DFT results

optB88-vdW//rev-vdW-DF2 run on the reaction CHC* → C2* + H* on Ru(0001) (remark: the same calculation in rev-vdW-DF2 missed its lab check) finished: activation barrier from the adsorbed reactant = 1.35 eV
ωB97M-V/SMD//B3LYP-D4 run on aq. reaction yielding NH3 + Si(OH)3(OP(O)(OH)2) from Si(OH)3(NH2) + H3PO4, undissociated solutes at 1 mol L⁻¹ in pure water, no explicit solvent molecules (remark: checked against only a few measurements) finished: Gibbs energy of reaction at 25 °C = -37.0 kJ/mol, electronic energy of reaction = -47.6 kJ/mol